Simulation summary

Rb2DyYTe4 (P2/m) was studied in r2SCAN+rVV10, where its nearest neighbours (Dy–Te) equals 3.09 Å, its nearest neighbours (Y–Te) equals 3.10 Å and its nearest neighbours (Rb–Te) equals 3.61 Å. C$_{14}$H$_{13}$BrN$_2$OS (P$\bar{1}$, No. 2) was studied in HSE06, where its calculated least direct gap equals 3.51 eV and its calculated band gap with spin-orbit coupling equals 3.48 eV. Within r2SCAN, NbAl$_{10}$ (Fd$\bar{3}$m, No. 227) is found to have a states at the Fermi level of 0.42 per eV per atom. LiMnP$_2$O$_7$ (C2, No. 5) was studied in r2SCAN+U shifted to the HSE06 gap, where its refractive index at long wavelengths equals 1.76, its electronic permittivity equals 3.10, its refractive index at 589 nm equals 1.80, its birefringence at long wavelengths equals 0.178, its birefringence at 589 nm equals 0.223 and its Abbe number equals 20. Within HSE06, C24H19NO5S (P1) is found to have a calculated least direct gap of 3.77 eV and a calculated band gap with spin-orbit coupling of 3.67 eV. Within r2SCAN+rVV10, C$_3$H$_4$N$_2$S (Pbca, No. 61) is found to have a nearest neighbours (H–N) of 1.01 Å, a nearest neighbours (C–H) of 1.08 Å, a nearest neighbours (C–N) of 1.32 Å and a nearest neighbours (C–S) of 1.73 Å. Within r2SCAN, MgSnF$_4$ (C2/c, No. 15) is found to have a mean Bader basin volume (Mg) of 4.7 Å³, a mean Bader basin volume (Sn) of 18.6 Å³ and a mean Bader basin volume (F) of 14.9 Å³. Within r2SCAN, YMg$_5$Pd (Cmcm, No. 63) is found to have a mean Bader basin volume (Y) of 19.2 Å³, a mean Bader basin volume (Mg) of 17.5 Å³ and a mean Bader basin volume (Pd) of 47.7 Å³. USCl3 (Imma) was studied in r2SCAN+rVV10, where its volume equals 28.5 Å³ per atom. Within r2SCAN+U, CaMoF$_5$ (C2/c, No. 15) is found to have an electron density of states mass of 2.0 m_e, an effective density of conduction states at 300 K of 7.1e+19 per cm³, a distance to the next conduction band of its spin of 0.74 eV, a distance to the conduction bottom of the other spin of 0.33 eV, a hole mass of 4.5 m_e and a hole density of states mass of 4.9 m_e. Ba2Zn4InSi3 (P-4m2) was studied in r2SCAN, where its plasma frequency equals 3.89 eV, its rms Fermi velocity equals 7.74 ×10⁵ m/s, its resistivity times mean free path equals 28.9 ×10⁻¹⁶ Ω m², its lowest plasma frequency equals 1.26 eV, its highest plasma frequency equals 4.68 eV and its resistivity times mean free path along best axis equals 20.5 ×10⁻¹⁶ Ω m². Y$_2$IrAl$_3$ (P6$_3$/mmc, No. 194) was studied in r2SCAN, where its log moment slope with log volume equals 1.10 and its hydrostatic bulk modulus equals 111 GPa. Sc$_3$Ir$_2$ (P$\bar{3}$m1, No. 164) was studied in r2SCAN (remark: metallic, and in good metals electrons carry most of the heat), where its bulk over shear modulus equals 2.99, its longitudinal sound speed equals 4.56 km/s, its transverse sound speed equals 2.19 km/s, its mean sound speed equals 2.47 km/s, its Debye temperature equals 273 K and its minimum lattice thermal conductivity equals 0.69 W/(m K). Within r2SCAN+rVV10, AgCu2AsTe4 (I-42m) is found to have a states at Fermi level with spin-orbit coupling of 0.14 per eV per atom. Within r2SCAN, CrB-type HfAl (Cmcm, No. 63) is found to have an elastic constant (C44) of 72.4 GPa, an elastic constant (C55) of 136 GPa and an elastic constant (C66) of 75.8 GPa. Within r2SCAN, RuRh$_3$Ga$_4$ (P4/mmm, No. 123) is found to have a reflectance (450 nm) of 47 %, a reflectance (550 nm) of 47 %, a reflectance (633 nm) of 46 % and a reflectance (650 nm) of 46 %.